Computed values

1. CsSc(CO3)2 [C2/c]: DFT (r2SCAN) nearest neighbours (C–O) 1.28 Å, nearest neighbours (Sc–O) 2.05 Å, nearest neighbours (Cs–O) 2.99 Å